DFT results

Crystal; Case; Functional; Result
single gas-phase pair of neutral Ge and La atoms; most stable electronic state found within the spin-unrestricted approach; scalar-relativistic r²SCAN; "expectation value of S² (2.2 Å apart) 0.76; expectation value of S² (2.4 Å apart) 0.77"
single gas-phase pair of neutral H and Ta atoms; most stable electronic state found within the spin-unrestricted approach; scalar-relativistic r²SCAN; "expectation value of S² (1.3 Å apart) 6.01; expectation value of S² (1.4 Å apart) 6.01"
an isolated pair of neutral Ga and Se atoms; lowest electronic state found, spin-unrestricted; scalar-relativistic r²SCAN; "expectation value of S² (1.2 Å apart) 0.75; expectation value of S² (1.3 Å apart) 0.75; expectation value of S² (1.4 Å apart) 0.75; expectation value of S² (1.5 Å apart) 0.75; expectation value of S² (1.6 Å apart) 0.75; expectation value of S² (1.8 Å apart) 0.76"
single gas-phase pair of neutral C and Lu atoms; most stable electronic state found within the spin-unrestricted approach; scalar-relativistic r²SCAN; "expectation value of S² (1.1 Å apart) 0.75; expectation value of S² (1.2 Å apart) 0.75; expectation value of S² (1.3 Å apart) 0.75; expectation value of S² (1.4 Å apart) 0.76; expectation value of S² (1.5 Å apart) 0.76; expectation value of S² (1.6 Å apart) 0.76"
isolated neutral Ag–Ag atom pair; most stable electronic state found within the spin-unrestricted approach; scalar-relativistic r²SCAN; "expectation value of S² (0.35 Å apart) 6.02; expectation value of S² (0.4 Å apart) 12.03; expectation value of S² (0.45 Å apart) 12.03; expectation value of S² (0.5 Å apart) 12.02; expectation value of S² (0.6 Å apart) 0.00; expectation value of S² (0.7 Å apart) 0.00"
single gas-phase pair of neutral Rb and Sr atoms; most stable electronic state found within the spin-unrestricted approach; scalar-relativistic r²SCAN; "expectation value of S² (2.2 Å apart) 0.84; expectation value of S² (2.4 Å apart) 0.88; expectation value of S² (2.6 Å apart) 0.91; expectation value of S² (2.8 Å apart) 0.92; expectation value of S² (3 Å apart) 0.93; expectation value of S² (3.25 Å apart) 0.94"
single gas-phase pair of neutral He and Fe atoms; most stable electronic state found within the spin-unrestricted approach; scalar-relativistic r²SCAN; "expectation value of S² (0.05 Å apart) 2.00; expectation value of S² (0.07 Å apart) 2.00; expectation value of S² (0.1 Å apart) 2.00; expectation value of S² (0.125 Å apart) 2.00; expectation value of S² (0.15 Å apart) 2.00; expectation value of S² (0.2 Å apart) 2.01"
single gas-phase pair of neutral B and Na atoms; most stable electronic state found within the spin-unrestricted approach; scalar-relativistic r²SCAN; "expectation value of S² (1.2 Å apart) 2.03; expectation value of S² (1.3 Å apart) 2.03; expectation value of S² (1.4 Å apart) 2.03; expectation value of S² (1.5 Å apart) 2.03; expectation value of S² (1.6 Å apart) 2.02; expectation value of S² (1.8 Å apart) 2.01"
single gas-phase pair of neutral Co and Sn atoms; most stable electronic state found within the spin-unrestricted approach; scalar-relativistic r²SCAN; "expectation value of S² (1.3 Å apart) 0.97; expectation value of S² (1.4 Å apart) 0.77; expectation value of S² (1.5 Å apart) 0.76; expectation value of S² (1.6 Å apart) 0.88; expectation value of S² (1.8 Å apart) 1.07; expectation value of S² (2 Å apart) 1.39"
single gas-phase pair of neutral Ge and Sb atoms; most stable electronic state found within the spin-unrestricted approach; scalar-relativistic r²SCAN; "expectation value of S² (0.3 Å apart) 0.75; expectation value of S² (0.35 Å apart) 0.75; expectation value of S² (0.4 Å apart) 3.76; expectation value of S² (0.45 Å apart) 3.76; expectation value of S² (0.5 Å apart) 3.75; expectation value of S² (0.6 Å apart) 1.29"
single gas-phase pair of neutral Ne and Nb atoms; most stable electronic state found within the spin-unrestricted approach; scalar-relativistic r²SCAN; "expectation value of S² (1.1 Å apart) 0.76; expectation value of S² (1.2 Å apart) 0.76; expectation value of S² (1.3 Å apart) 3.80; expectation value of S² (1.4 Å apart) 8.75; expectation value of S² (1.5 Å apart) 8.75; expectation value of S² (1.6 Å apart) 8.75"
an isolated pair of neutral He and Bi atoms; lowest electronic state found, spin-unrestricted; scalar-relativistic r²SCAN; "expectation value of S² (1.4 Å apart) 0.75; expectation value of S² (1.5 Å apart) 0.75; expectation value of S² (1.6 Å apart) 0.75; expectation value of S² (1.8 Å apart) 0.75; expectation value of S² (2 Å apart) 3.75; expectation value of S² (2.2 Å apart) 3.75"
single gas-phase pair of neutral Te and Pb atoms; most stable electronic state found within the spin-unrestricted approach; scalar-relativistic r²SCAN; "expectation value of S² (0.9 Å apart) 0.33; expectation value of S² (1 Å apart) 0.00; expectation value of S² (1.1 Å apart) 0.00; expectation value of S² (1.2 Å apart) 0.00; expectation value of S² (1.3 Å apart) 0.00; expectation value of S² (1.4 Å apart) 0.00"
single gas-phase pair of neutral Cl and K atoms; most stable electronic state found within the spin-unrestricted approach; scalar-relativistic r²SCAN; "expectation value of S² (0.45 Å apart) 2.00; expectation value of S² (0.5 Å apart) 2.00; expectation value of S² (0.6 Å apart) 2.01; expectation value of S² (0.7 Å apart) 6.01; expectation value of S² (0.8 Å apart) 2.01; expectation value of S² (0.9 Å apart) 2.00"
single gas-phase pair of neutral Xe and Os atoms; most stable electronic state found within the spin-unrestricted approach; scalar-relativistic r²SCAN; "expectation value of S² (2.6 Å apart) 6.01; expectation value of S² (2.8 Å apart) 6.01; expectation value of S² (3 Å apart) 6.01; expectation value of S² (3.25 Å apart) 6.01"
an isolated pair of neutral Mn and Bi atoms; lowest electronic state found, spin-unrestricted; scalar-relativistic r²SCAN; "expectation value of S² (1.4 Å apart) 12.01; expectation value of S² (1.5 Å apart) 12.01; expectation value of S² (1.6 Å apart) 12.02; expectation value of S² (1.8 Å apart) 6.41; expectation value of S² (2 Å apart) 6.63; expectation value of S² (2.2 Å apart) 6.84"